CdSnAsP (space group I212121), Li-for-Cd substitution; DD-RSH-CAM; (0/−) charge transition level above the VBM: 0.03 eV; (0/−) charge transition level below the CBM: 0.75 eV
Sr3O(CO4) (space group I4/mcm), H interstitial; r2SCAN with HSE06 band edges; (+/−) charge transition level above the VBM: 3.88 eV; (+/−) charge transition level below the CBM: 2.70 eV
m-HfO2, Al-for-Hf substitution paired with a Si-for-Hf substitution; PBE0 (remark: the host may rearrange around Al_Hf–Si_Hf(+1); the host may rearrange around Al_Hf–Si_Hf(+2)); (2+/+) charge transition level above the VBM: 0.68 eV
BaTeS3 (space group Pnma), F-for-S substitution, site 8d at 0.12 0.51 0.84; r2SCAN+rVV10 with HSE06 band edges; (+/−) charge transition level above the VBM: 1.25 eV; (+/−) charge transition level below the CBM: 1.43 eV
ordered ZrSe0.5S1.5 (space group C2/m), F-for-Se substitution; r2SCAN+rVV10 with HSE06 band edges; (+/0) charge transition level above the VBM: 1.33 eV; (+/0) charge transition level below the CBM: 0.01 eV
CaGa2As2 (space group R-3m), Se-for-As substitution; hybrid DFT (HSE06); (+/0) charge transition level above the VBM: 0.39 eV; (+/0) charge transition level below the CBM: 0.01 eV
c-In2O3, Mg-for-In substitution paired with a Mg-for-In substitution; DFT (r2SCAN); (0/2−) charge transition level above the VBM: 0.86 eV
BiRuSe (space group P21/c), Cl on Se's site; hybrid DFT (HSE06) (remark: further charges may be stable); (+/0) charge transition level above the VBM: 0.82 eV; (+/0) charge transition level below the CBM: 0.13 eV